DFT (r2SCAN) run on Lu2Si2O7 in P43212 (remark: signs depend on the cell's orientation) finished: piezoelectric stress coefficient (e14) = 0.08 C/m²
r2SCAN and HSE06 run on AgTiMoO6 in P1 (remark: signs depend on the cell's orientation) finished: piezoelectric stress coefficient (e21) = -0.08 C/m², piezoelectric stress coefficient (e22) = 0.33 C/m², piezoelectric stress coefficient (e23) = -0.32 C/m², piezoelectric stress coefficient (e24) = 0.09 C/m², piezoelectric stress coefficient (e25) = -0.18 C/m², piezoelectric stress coefficient (e26) = -0.14 C/m²
DFT (r2SCAN) run on NaCaIrH6 in F-43m (remark: signs depend on the cell's orientation) finished: piezoelectric stress coefficient (e14) = 0.07 C/m²
r2SCAN+rVV10 and r2SCAN run on SrCaMgSbP in Cmc21 (remark: signs depend on the cell's orientation) finished: piezoelectric stress coefficient (e15) = -0.03 C/m², piezoelectric stress coefficient (e24) = 0.35 C/m², piezoelectric stress coefficient (e31) = -0.21 C/m², piezoelectric stress coefficient (e32) = 0.66 C/m², piezoelectric stress coefficient (e33) = -0.15 C/m²
r2SCAN and HSE06 run on MnV4Se8 in F-43m (remark: signs depend on the cell's orientation) finished: piezoelectric stress coefficient (e14) = 0.05 C/m²
DFT (r2SCAN) run on Pb4Zr3TiO12 (PZT 75/25) in Cm (remark: signs depend on the cell's orientation) finished: piezoelectric stress coefficient (e11) = 3.76 C/m², piezoelectric stress coefficient (e12) = 1.94 C/m², piezoelectric stress coefficient (e13) = -1.77 C/m², piezoelectric stress coefficient (e15) = 0.44 C/m², piezoelectric stress coefficient (e24) = -2.20 C/m², piezoelectric stress coefficient (e26) = 4.30 C/m²
DFT (r2SCAN) run on monoclinic copper germanium sulfide in Cc (remark: signs depend on the cell's orientation) finished: piezoelectric stress coefficient (e11) = 0.13 C/m², piezoelectric stress coefficient (e12) = -0.02 C/m², piezoelectric stress coefficient (e13) = -0.02 C/m², piezoelectric stress coefficient (e15) = 0.02 C/m², piezoelectric stress coefficient (e24) = 0.00 C/m², piezoelectric stress coefficient (e26) = -0.03 C/m²
r2SCAN+rVV10 and r2SCAN run on AgI (silver iodide) in F-43m (remark: signs depend on the cell's orientation) finished: piezoelectric stress coefficient (e14) = 0.23 C/m²
DFT (r2SCAN) run on NaSm3GeS7 in P63 (remark: signs depend on the cell's orientation) finished: piezoelectric stress coefficient (e14) = -0.10 C/m², piezoelectric stress coefficient (e15) = -0.21 C/m², piezoelectric stress coefficient (e31) = -0.32 C/m², piezoelectric stress coefficient (e33) = 1.61 C/m²
DFT (r2SCAN) run on Sc4Zr3O12 in P1 (remark: signs depend on the cell's orientation) finished: piezoelectric stress coefficient (e31) = 0.05 C/m², piezoelectric stress coefficient (e32) = 0.08 C/m², piezoelectric stress coefficient (e33) = 0.09 C/m², piezoelectric stress coefficient (e34) = 0.00 C/m², piezoelectric stress coefficient (e35) = -0.04 C/m², piezoelectric stress coefficient (e36) = 0.01 C/m²
DFT (r2SCAN) run on RhAsS in P213 (remark: signs depend on the cell's orientation) finished: piezoelectric stress coefficient (e14) = -0.13 C/m²
DFT (r2SCAN) run on MgCdS2 in P-4m2 (remark: signs depend on the cell's orientation) finished: piezoelectric stress coefficient (e15) = -0.29 C/m², piezoelectric stress coefficient (e31) = -0.32 C/m²
r2SCAN+rVV10 and r2SCAN run on Mg3In2S6 in R3 (remark: signs depend on the cell's orientation) finished: piezoelectric stress coefficient (e11) = -0.01 C/m², piezoelectric stress coefficient (e14) = 0.03 C/m², piezoelectric stress coefficient (e15) = -0.18 C/m², piezoelectric stress coefficient (e22) = 0.00 C/m², piezoelectric stress coefficient (e31) = -0.33 C/m², piezoelectric stress coefficient (e33) = 0.66 C/m²
r2SCAN+U and HSE06 run on MgFeCrO4 in P4122 (remark: signs depend on the cell's orientation) finished: piezoelectric stress coefficient (e14) = -0.03 C/m²
r2SCAN+rVV10 and r2SCAN run on PdSeS in P212121 (remark: signs depend on the cell's orientation) finished: piezoelectric stress coefficient (e14) = 0.00 C/m², piezoelectric stress coefficient (e25) = -0.01 C/m², piezoelectric stress coefficient (e36) = -0.03 C/m²
r2SCAN+U and HSE06 run on NiCr2TiO6 in R3 (remark: signs depend on the cell's orientation) finished: piezoelectric stress coefficient (e11) = 0.09 C/m², piezoelectric stress coefficient (e14) = 0.24 C/m², piezoelectric stress coefficient (e15) = -0.66 C/m², piezoelectric stress coefficient (e22) = -0.28 C/m², piezoelectric stress coefficient (e31) = -0.30 C/m², piezoelectric stress coefficient (e33) = -0.19 C/m²